Computed values

Q: What does r²SCAN give for the (100) In4 Se3 surface in Pnnm?
A: The surface energy σ is 0.21 J m-2.

Task: estimate the r²SCAN result for Si3P4 in C2/m.
Answer: shear modulus μ 19 GPa and elastic modulus 41 GPa

Task: estimate the r2SCAN+rVV10 result for the (103) surface of LaCuSbO in P4/nmm.
Answer: surface energy σ 0.90 J m-2

Q: What does r2SCAN+rVV10 give for BaGe2PN5 in P212121?
A: The K_0 is 146 GPa.